crystal, case, theory, remark, Si 2p3/2 XPS peak position on a binding-energy scale zeroed at the adsorbate-free surface's vacuum level and calibrated with one measured line [eV], Si 2p3/2 core-level shift with respect to the substrate line [eV], Si 2p3/2 core-level shift from the substrate line (final-state part only) [eV]
pristine p(2×2)-reconstructed Si(100) with buckled dimers, "surface Si atom (bonded to 2 Si, and to O of the adsorbate; 0.5 Å below the adsorbate-free surface's top heavy atom) beside reacted N2O (split into N2 (with no bond to the surface) and O (on Si)), coverage 0.85 × 10¹⁴ cm⁻²", r2SCAN ΔSCF on r2SCAN+rVV10 geometries, "other products may be lower; less sure, as electrons probably drifted into a level that the hole pulls down", 105.41, 1.16, 0.11